m-HfO2, pair made of a Nb dopant on a Hf site and an O vacancy, charge 0, spin 1/2, on the O site with 4 Hf at a mean 2.20 Å, about C1 symmetry, nucleus: Hf with 6 O at 2.02 to 2.26 Å, 3.33 Å from the atom with the most spin
functional: HSE06
N↑ − N↓ in the atom's Voronoi cell: -0.004 electrons
d-orbital spin population in the atom's PAW sphere: 0.001 electrons

diamond (C), substitutional Hf dopant, charge -1, spin 1/2, about D2d symmetry, nucleus: C with 4 C at 1.54 Å, 5.28 Å from the atom with the most spin, mean of 8 alike
functional: r2SCAN on HSE06 geometries
N↑ − N↓ in the atom's Voronoi cell: 0.003 electrons

4H-SiC, pair made of a B dopant on a C site and a Mg dopant on a Si site, 4H polytype, charge -2, spin 1/2, on the quasi-cubic site of C and the quasi-cubic site of Si, about C3v symmetry, nucleus: C with 4 Si at 1.86 to 1.92 Å, 2.95 Å from the atom with the most spin, mean of 3 alike
functional: r2SCAN on HSE06 geometries
N↑ − N↓ in the atom's Voronoi cell: 0.041 electrons

rutile TiO2, Ag dopant on a Ti site, charge -2, spin 1/2, about C2h symmetry, nucleus: Ag with 6 O at 2.10 to 2.30 Å, part of the defect and with the most spin
functional: r2SCAN on HSE06 geometries
N↑ − N↓ in the atom's Voronoi cell: 0.470 electrons

beta-Si3N4 (#176), Rh at an interstitial site, charge +2, spin 1/2, about Ci symmetry, nucleus: Rh with 6 N at 2.29 to 2.49 Å, part of the defect and with the most spin
functional: HSE06
N↑ − N↓ in the atom's Voronoi cell: 0.783 electrons
net s-electron spin within the atom's projector augmented-wave sphere: 0.004 electrons
PAW-sphere p spin population of the atom: -0.001 electrons
d-orbital spin population in the atom's PAW sphere: 0.758 electrons

hafnon (HfSiO4), pair made of a F dopant on an O site and H at an interstitial site, charge +1, spin 1/2, about C1 symmetry, nucleus: Hf with 8 O at 2.11 to 2.27 Å, 4.11 Å from the atom with the most spin
functional: r2SCAN on HSE06 geometries
remark: this charge is never the stable one
N↑ − N↓ in the atom's Voronoi cell: 0.006 electrons

zinc-blende SiGe (#216), Nb dopant on a Si site, an ordered alloy, charge 0, spin 1/2, about D2d symmetry, nucleus: Si with 4 Ge at 2.39 to 2.40 Å, 7.85 Å from the atom with the most spin, mean of 8 alike
functional: DD-PBE0 on HSE06 geometries
N↑ − N↓ in the atom's Voronoi cell: 0.001 electrons

HfZrO4 (Pc), Sr on Hf's site next to Ta on Hf's site, polar orthorhombic phase, Hf and Zr in alternate (001) planes, charge -2, spin 1/2, about C1 symmetry, nucleus: Zr with 7 O at 2.07 to 2.23 Å, 3.44 Å from the atom with the most spin
functional: PBEsol on HSE06 geometries
N↑ − N↓ in the atom's Voronoi cell: 0.031 electrons

α-quartz SiO2 (P3221), Os on Si's site, charge +2, spin 1, about C2 symmetry, nucleus: Os with 4 O at 1.77 to 1.78 Å, part of the defect and with the most spin
functional: PBEsol on HSE06 geometries
remark: the ground state is unsure
N↑ − N↓ in the atom's Voronoi cell: 1.034 electrons

corundum (Al2O3), pair made of a Cl dopant on an O site and an Y dopant on an Al site, charge 0, spin 1/2, about C1 symmetry, nucleus: Al with 6 O at 1.83 to 2.02 Å, 2.89 Å from the atom with the most spin
functional: r2SCAN on HSE06 geometries
remark: this charge is never the stable one
N↑ − N↓ in the atom's Voronoi cell: 0.008 electrons

hexagonal La2O3, pair made of a Ge dopant on a La site and a N dopant on an O site, charge +3, spin 1/2, on the O site with 4 La at a mean 2.39 Å, about C1 symmetry, nucleus: La with 7 O at 2.30 to 2.82 Å, 3.64 Å from the atom with the most spin
functional: PBEsol on HSE06 geometries
N↑ − N↓ in the atom's Voronoi cell: 0.006 electrons

cubic Y2O3 (Ia-3), Ge on Y's site next to a vacancy of Y, charge -1, spin 1/2, on the Y site with 6 O at a mean 2.28 Å and the Y site with 6 O at a mean 2.28 Å, about C1 symmetry, nucleus: Y with 6 O at 2.20 to 2.50 Å, 2.22 Å from the atom with the most spin
functional: HSE06
remark: this charge is never the stable one
N↑ − N↓ in the atom's Voronoi cell: -0.007 electrons
net s-electron spin within the atom's projector augmented-wave sphere: -0.002 electrons
PAW-sphere p spin population of the atom: -0.005 electrons
d-orbital spin population in the atom's PAW sphere: -0.009 electrons
N_f↑ − N_f↓ in the atom's PAW sphere: 0.002 electrons